First-principles data

## first intermediate on the water route, promoted by H3PO4, for aqueous cleavage of the Si–Ge bond of Si(OH)3–GeH3 (cluster model of SiGe), 3 further explicit waters, etchant at 1 mol/L, associative path; at this point: adduct
B3LYP-D4/C-PCM results
Si-Ge distance (bond to the leaving group): 2.395 Å

## second transition state in the aqueous cleavage of the Si-Ge bond of SiH2-Ge on an edge of a ten-atom cage cut from silicon and capped with H, as on a (100) face, with Si elsewhere (a cluster model of SiGe) by water, 3 further explicit waters, in pure water, direct path with no adduct; at this point: 2 H transfers
B3LYP-D4/C-PCM results
Si-Ge distance (bond to the leaving group): 4.205 Å
magnitude of the imaginary frequency: 1525 cm-1

## aqueous F⁻ + SiH2(GeH3)-GeH3 (SiGe cluster model), fourth transition state of Si-Ge bond cleavage, 2 further explicit waters, etchant at 1 mol/L, associative path; at this point: H transfer
B3LYP-D4/C-PCM results
Si-Ge distance (bond to the leaving group): 4.247 Å
magnitude of the imaginary frequency: 1248 cm-1

## 3rd TS of Si-Ge scission in SiGe wet etching (etchant HF, water solvent, cluster model Si(GeH3)(OH)2-GeH3), 6 further explicit waters, etchant at 1 mol/L, associative path; at this point: H transfer
B3LYP-D4/C-PCM results
Si-Ge distance (bond to the leaving group): 4.099 Å
magnitude of the imaginary frequency: 935 cm-1

## second transition state in the aqueous cleavage of the Si-Ge bond of Si(GeH3)2(OH)-GeH3 (a cluster model of SiGe) by F⁻ with NH4⁺, 3 further explicit waters, etchant at 1 mol/L, its parts already together, associative path; at this point: Si-Ge breaks
B3LYP-D4/C-PCM results
Si-Ge distance (bond to the leaving group): 3.040 Å
magnitude of the imaginary frequency: 41 cm-1

## second intermediate formed when F⁻ cleaves the Si-Ge bond of Si(OH)3-Ge(SiH3)3 (cluster model of SiGe) in water, 3 further explicit waters, etchant at 1 mol/L, associative path; at this point: with the bond broken and a new group on the center
B3LYP-D4/C-PCM results
Si-Ge distance (bond to the leaving group): 4.261 Å
Si-F distance (new bond): 1.612 Å
angle between the new bond and the bond to the leaving group: 119 degrees

## TS2 of Si–Ge bond oxidation by H2O2(aq), SiH2(GeH3)–GeH3 model cluster of SiGe, 2 further explicit waters, etchant at 1 mol/L, multistep oxidation; at this point: Ge-O forms, Si-Ge breaks, O-O breaks and H transfer
B3LYP-D4/C-PCM results
Si-Ge distance (bond to the leaving group): 2.491 Å
magnitude of the imaginary frequency: 486 cm-1